Calculated properties

At the r2SCAN + T-matrix and Boltzmann transport level, a Si interstitial in aluminium antimonide (+2 charge state, 1 × 10²⁰ defects per cm³, excluding phonon scattering by free carriers) (remark: this method missed its lab check on dopants that give free carriers; the defect's scattering is probably a little low) shows a mode-averaged phonon-defect scattering rate at ν = 0.5 THz of 0.044 ns⁻¹, a mode-averaged phonon-defect scattering rate at ν = 1 THz of 1.5 ns⁻¹, a mode-averaged phonon-defect scattering rate at ν = 1.5 THz of 91 ns⁻¹, a mode-averaged phonon-defect scattering rate at ν = 2 THz of 63 ns⁻¹ and a mode-averaged phonon-defect scattering rate at ν = 3 THz of 89 ns⁻¹.

According to rev-vdW-DF2, the band of the symmetric C-H stretch of CH3 bonded to C (one mode per cell) at the reacting site before the step Et* → CH2=CH2* + H* (earlier: Et is adsorbed alone) on uncovered (0001) face of ruthenium (simulation cell of 1.0 nm²) (remark: not checked against measurements) has an IIR per cell (E ⊥ surface) of 16 km/mol.

At the TASK on r2SCAN+rVV10 geometries level, a shorted capacitor of polar (Pca21) Hf0.5Zr0.5O2 (001) between W(110) electrodes (8 cation planes thick, ordered alloy, bcc W strained to fit the film, abrupt single-domain model, polarization counted from cubic fluorite, with Mo in place of all the outermost cations and 1 O added for each outermost cation at its top interface, at the bottom electrode) (remark: the same calculation in r2SCAN+rVV10 missed its lab check; sensitive to spin; includes any change in the interface's bonding) shows a switching-induced shift of the electron injection barrier (P away from minus toward the electrode) of -0.50 eV.

At the r2SCAN ΔSCF on HSE06 geometries level, an O atom (bonded to 4 Hf at 2.02 to 2.80 Å; 6.0 Å from the defect's centre; 5.5 Å into the amorphous HfO2 from the interface) at an O vacancy (charge -2; 0.5 Å into the amorphous HfO2 from the interface) in a stack of amorphous HfO2 on amorphous Al2O3 (remark: atoms' shifts narrowly missed their lab check; one small model of the interface; includes a wider rearrangement of the stack) shows an O 1s chemical shift from the average binding energy in the bulk-like region of the amorphous HfO2 in the absence of the defect of -1.01 eV.

At the HSE06-D3(BJ)//r2SCAN+rVV10 level, the reaction O-Ti(OEt)3* + H2O → O-Ti(OH)(OEt)2* + EtOH (co-reactant's ligand exchange; following O-H* + Ti(OEt)4 → O-Ti(OEt)3* + EtOH; the grafted Ti is bonded to one O of the surface) on α-cristobalite SiO2(101) with 4.9 single silanols per nm² (1.63 nm² cell) (remark: r2SCAN+rVV10 missed its lab check on barriers) shows an activation energy from the adsorbed state of 0.41 eV, an ETS relative to the separated reactants of -0.27 eV, a reverse barrier from the adsorbed products of 0.27 eV and an overall energy barrier including desorption (largest rise from any state to a subsequent one) of 0.99 eV.

According to RPBE on r2SCAN geometries, La diffusing by the vacancy mechanism in hexagonal tantalum(III) nitride (P-62m, hexagonal) (on the Ta sublattice, in a pair with one Ta vacancy) (remark: the same calculation in r2SCAN missed its lab check; may not be converged with the cell's size; a structure wasn't relaxed in its final electronic state) has an activation energy of diffusion at a fixed vacancy concentration of 4.33 eV.

According to hybrid DFT (HSE06), an N vacancy with added H near the interface of Si3N4 on the polar faces of GaN (at a depth of 6.0 Å in GaN, measured from interface 2 between its N face (000-1) and Si3N4) (remark: one site in one model; this method missed its lab check) has an isotropic Ga-69 hyperfine coupling constant of the atom with the largest spin density, charge state -1 of 1588.2 MHz.

According to harmonic transition-state theory on rev-vdW-DF2, the dissociation of adsorbed IrCl3 into adsorbed IrCl2 and adsorbed Cl on the Si-terminated (011) surface of IrSi (b < a < c setting) precovered with 19.1 Ir per nm² (A = 1.57 nm²) (remark: this method missed its lab check on clean surfaces' barriers; the surface itself rearranges; an adsorbed state may be short-lived; it may split as it lands; may be too fast, as any rise to the separated fragments isn't counted) has a log10(k1/s⁻¹), forward step, T = 200 °C of 11.9, a log10(k1/s⁻¹), forward step, T = 300 °C of 12.0 and a log10(k1/s⁻¹), forward step, T = 400 °C of 12.1.

At the DFT (r2SCAN) level, a Zn atom (bonded to 5 O; 3.51 Å from the defect) at interstitial H (charge +1; as a hydroxyl; nearest metals Ga at 2.4 Å, Ga at 2.5 Å, In at 2.6 Å, Ga at 2.7 Å and In at 3.0 Å) in amorphous In-Ga-Zn oxide (In:Ga:Zn = 1:2:1) (remark: not checked against measurements; a learned potential made the glass; without the cell's charged background, about 0.2 eV higher per unit of positive charge; with the core hole its sign may differ) shows an initial-state Zn 1s binding energy relative to the average for zinc in the defect-free film of -0.10 eV and an initial-state ΔBE(Zn 1s) vs. the same atom without the defect of 0.05 eV.

At the LAK on r2SCAN geometries level, an H atom (of a hydroxyl; nearest O at 0.990 and 1.70 Å; its O has Zn at 2.13 Å (which has 4 O), In at 2.24 Å (6 O), In at 2.40 Å (5 O)) at interstitial H (charge +1; as a hydroxyl; nearest metals Zn at 2.2 Å, In at 2.6 Å, In at 2.7 Å, In at 2.7 Å and In at 2.9 Å) in indium zinc oxide (amorphous, 1 In per 1 Zn) (remark: such values missed their lab check, which had only other elements; a learned potential made the glass) shows a C_Q(²H) of 0.214 MHz and an asymmetry parameter η of the electric field gradient tensor of 0.07.

According to HSE06 ΔSCF on r2SCAN geometries, an O atom (of a hydroxyl; neighbours Zn at 1.96 Å (which has 5 O), Ga at 2.10 Å (5 O), Zn at 2.40 Å (5 O); H at 0.973 Å; 0.97 Å from the defect) at interstitial H (charge +1; as a hydroxyl; nearest metals Zn at 2.4 Å, Ga at 2.7 Å, Zn at 2.8 Å, Ga at 2.8 Å and Zn at 2.9 Å) in reduced-density amorphous InGaZnO4 (ρ = 5.53 g cm⁻³) (remark: a learned potential made the glass; without the cell's charged background, about 0.2 eV higher per unit of positive charge) has an O 1s core-level shift (CLS) from the mean O binding energy in the pristine film of 0.90 eV.

According to B3LYP-D4/C-PCM with no outer waters, aqueous [Hg(C2H7NO)(OH)]⁺ (distorted T-shaped, singlet, ligand bound by 1 alcohol OH and 1 amine N, protonated at coordinated alcohol O; ligand, in any protonation state: ethanolamine) has a highest harmonic vibrational frequency of 3792 cm⁻¹.

At the optB88-vdW//rev-vdW-DF2 level, the N2H4* → 2 NH2* step on Mo(110) bearing an adlayer of 3.6 PF3/nm² (A = 1.12 nm²) (remark: the same calculation in rev-vdW-DF2 missed its lab check on clean surfaces' barriers) shows an Ea from the adsorbed reactant of 0.34 eV, a reverse activation energy relative to the separately adsorbed products of 2.73 eV and a transition-state energy relative to that on the clean surface, both referenced to the gas phase of -0.55 eV.

At the LAK on r2SCAN geometries level, an In atom (bonded to 6 O at 2.08 to 2.45 Å) in amorphous oxide with a metal composition of In:Ga:Zn = 4:1:1 (quenched, defect-free, sample ID 7) (remark: such values missed their lab check, which had only other elements; a learned potential made the glass) shows a ¹¹⁵In NQCC (C_Q) of -212 MHz.

According to RPBE, Si diffusion along the Σ5(210)[001] STGB in fcc Rh (remark: the same calculation in r2SCAN missed its lab check) has a relative energy of substitutional Si, referenced to the most stable Si state there of 0.01 eV, an energy of the Si_Rh–V_Rh pair relative to the most stable Si state there of 1.02 eV and an E(Si interstitial or interstitialcy) − E(most stable Si state there) of 0.00 eV.

At the hybrid DFT (HSE06) level, ZnO (wurtzite), Ce content 2.08% of cation sites, compensating cation vacancies 2.08% of cation sites (zero pressure, one Zn46CeO48 SQS) (remark: not checked against measurements) shows a unit-cell parameter a of 3.247 angstrom and a unit-cell edge c of 5.244 angstrom.

According to DFT (r2SCAN), the complex formed by Ba on the Hf site and F on the O site in monoclinic hafnium(IV) oxide (charge state -1, at the O site coordinated by 3 Hf at 2.04–2.14 Å) (remark: such values missed their lab check) has an initial-state EB(defective) − EB(pristine) for O 1s, averaged over 2 atoms 3.3 Å from the defect center of -0.14 eV, an initial-state O 1s core-level binding-energy shift relative to the perfect crystal (single atom 3.5 Å from the defect center, lower value of the 2 inequivalent sites at that distance) of -0.22 eV, an initial-state ΔEB(O 1s) w.r.t. perfect crystal (one atom at r = 3.5 Å from defect center, higher-valued of 2 site types at this r) of -0.04 eV, an initial-state O 1s core-level binding-energy shift relative to the perfect crystal (single atom 3.6 Å from the defect center, lower value of the 2 inequivalent sites at that distance) of -0.52 eV, an initial-state ΔEB(O 1s) w.r.t. perfect crystal (one atom at r = 3.6 Å from defect center, higher-valued of 2 site types at this r) of -0.09 eV and an initial-state O 1s core-level binding energy shift relative to the pristine crystal for an atom 4.7 Å from the defect center of -0.67 eV.

According to DFT (r2SCAN), Br_i migration in tetragonal Al1 N2 Ti1 (I41/amd, tetragonal) (Br replacing N by kick-out at equilibrium, rate-limiting saddle for (001) in-plane diffusion, Br first shell 2 Al + 4 N + 3 Ti, N host atoms displaced off ideal sites) (remark: rough, from a coarse k-mesh) has a relaxation volume of 32.7 Å^3.

At the r2SCAN+rVV10 with HSE06 band edges level, Hf on the Mg site in cubic ordered Mg0.75Cd0.25Te (P-43m, cubic) (alloy with ordered site occupancies) (remark: spin-orbit coupling matters here, and is left out; less sure for a partly filled d or f shell; the host's gap may be too narrow) shows a trap level Et − Ev (2+/+) of 1.50 eV, a trap depth Ec − Et (2+/+) of 1.25 eV, a trap level Et − Ev (+/0) of 2.24 eV, a trap depth Ec − Et (+/0) of 0.51 eV, a trap level Et − Ev (0/-) of 2.59 eV and a trap depth Ec − Et (0/-) of 0.16 eV.

According to harmonic transition-state theory on rev-vdW-DF2, the reaction Ni(tmeda)(C2H5)Cl* → Ni(tmeda)Cl* + C2H5* on Al-terminated Ni2Al3(10-11) (tmeda: tetramethylethylenediamine) (remark: this method missed its lab check on barriers) has a log10 of the site-normalized backward rate constant in s⁻¹ at unit coverages, 300 °C of -3.9.

According to r2SCAN+rVV10, a C atom (bonded to 2 H, C and Ga; C-C 1.53 Å, C-Ga 2.00 Å) of intact adsorbed GaEt3 on clean m-ZrO2(-111) (surface concentration Γ = 0.75 nm⁻²) has a shortest C–H bond of 1.09 angstrom, a longest C–H bond of 1.10 angstrom and a z coordinate relative to the highest non-hydrogen atom of the slab without adsorbate of 1.9 angstrom.

According to HSE06 on r2SCAN geometries, an O atom (bonded to 3 In and 1 Zn; 2.98 Å from the defect) at an O vacancy holding one H (charge -1; as H on metal; the missing O was bonded to 3 In and 1 Zn; nearest metals In at 2.0 Å, Zn at 2.4 Å, In at 2.4 Å, In at 2.5 Å and Zn at 2.9 Å) in amorphous oxide with a metal composition of In:Ga:Zn = 2:1:3 (remark: such values missed their lab check; a learned potential made the glass; metals trap two of the electrons, and in HSE06 such forms are almost never as stable as charge +1; includes a lasting rearrangement of the glass) has a ¹⁷O C_Q of 1.68 MHz.

At the hybrid DFT (HSE06) level, Cl on the As site in gallium monoarsenide (spin magnetic moments of 1 and 0 μB in charge states +1 and 0, respectively) (remark: one charge is never the lowest (negative U); such values missed their lab check) shows an E_rel (q = 0, from the q = +1 geometry) of 0.71 eV.

At the LAK on r2SCAN geometries level, an O atom (bonded to 3 In and 1 Zn at 1.99 to 2.31 Å) in indium zinc oxide (amorphous, 2 In per 1 Zn) (quenched, defect-free, sample ID 8) (remark: such values missed their lab check; a learned potential made the glass; the sign means little, as η is near 1) shows a ¹⁷O C_Q of 2.40 MHz.

At the r2SCAN+rVV10 level, antipolar o-HfO2 (Pbca) with 6.25% Lu cation substitution compensated by 1.56% vacancies on the O sublattice (on a (111) polar-phase template at 0% epitaxial strain, in its own energetically favored orientation, one Hf30Lu2O63 quasirandom configuration) (remark: not checked against measurements) shows a relative energy with respect to the ferroelectric Pca2_1 film of -15.3 meV per formula unit.

According to DFT (PBEsol), the band of the rock of CH3 bonded to N (mixed with the antisymmetric deformation of CH3 bonded to N; the highest in wavenumber of 3 such; one mode per cell) at the reacting site after the step N-Hf(NH2)(NMe2)2* + NH3 → N-Hf(NH2)2(NMe2)* + HNMe2 (earlier: Hf(NMe2)4 binds at N-H and loses NMe2 as HNMe2, then NH3 replaces the grafted group's NMe2 with NH2, releasing HNMe2) on β-Si3N4(0001) with 6.0 NH2/nm² and 6.0 NH/nm² (simulation cell of 1.5 nm²) (remark: not checked against measurements; another conformer than in r2SCAN+rVV10; the product may have lower forms; rough, from few k-points) has an infrared intensity per cell, sum of the two in-plane polarizations of 50 km/mol.

At the ωB97X-D3(BJ) level, the gas-phase oxidative addition Rh(EtCp) + HBr → RhH(EtCp)Br shows a ΔS_rxn at 298 K and 1 bar of -162.7 J/(mol K) and a ΔZPVE from reactants to products of 11.7 kJ/mol.

According to r2SCAN ΔSCF, an O atom (neighbours In at 2.03 Å (which has 5 O), Ga at 2.08 Å (5 O), In at 2.26 Å (6 O), In at 2.33 Å (6 O); 2.65 Å from the defect) at an O vacancy holding one H (charge -1; as H on metal; the missing O was bonded to 2 In and 1 Ga; nearest metals Ga at 1.8 Å, In at 2.0 Å, In at 2.4 Å, In at 3.4 Å and In at 3.5 Å) in indium gallium oxide (amorphous, 2 In per 1 Ga) (remark: not checked against measurements; a learned potential made the glass; it may ionize in a larger cell; metals trap two of the electrons, and in HSE06 such forms are almost never as stable as charge +1; includes a lasting rearrangement of the glass; without the cell's charged background, about 0.2 eV higher per unit of positive charge) has an O 1s core-level shift (CLS) from the mean O binding energy in the pristine film of -0.21 eV.

According to optB88-vdW//rev-vdW-DF2, CHCHCCHC adsorbed on Ir(100) (remark: the same calculation in rev-vdW-DF2 missed its lab check) has a formation energy relative to CH4(g) and H2(g) of 4.24 eV.

At the r2SCAN on HSE06 geometries level, the complex formed by Zn on the Al site and a H interstitial in aluminium nitride (charge +1, spin 1/2, about Cs symmetry, nucleus: N with 3 Al at 1.86 to 1.90 Å and 1 Zn at 1.89 Å, 3.35 Å from the atom with the most spin, mean of 2 alike) (remark: in a test radical the isotropic part was over 25% off the all-electron value) shows an isotropic hyperfine parameter A_iso of ¹⁴N of 5.65 MHz and a ¹⁴N dipolar HFCC A_dip (A∥ = A_iso + 2A_dip) of 6.04 MHz.

According to RPBE, HfSi2 (Cmcm) (C49 structure, axes c < a < b, in tension along [010], other stresses relaxed) has a Cauchy stress at 1% tensile strain of 1.41 GPa, a Cauchy stress at 2.5% tensile strain of 3.40 GPa, a Cauchy stress at 5% tensile strain of 6.44 GPa, a Cauchy stress at 7.5% tensile strain of 9.10 GPa, a Cauchy stress at 10% tensile strain of 11.4 GPa and a Cauchy stress at 12.5% tensile strain of 13.6 GPa.

According to r2SCAN ΔSCF on r2SCAN+rVV10 geometries, a C atom (in C2H6InO; bonded to 3 H and C) of the adsorbed product of the step O-InEt2* + H2O → O-InEt(OH)* + C2H6 (earlier: InEt3 binds at O-H and loses Et as C2H6) on hydroxylated wurtzite ZnO(0001) (5.6 bridging OH/nm²) (surface concentration Γ = 0.92 nm⁻²) (remark: its lab check passed, but had no case like this; the slab has an unscreened polarization field; the slab's own field lowers the top's lines by roughly 0.2 eV against the substrate's; the product may have lower forms) has a C 1s core-level binding energy (CLBE, from the surface's pre-adsorption vacuum level, aligned to one measured peak) of 288.74 eV.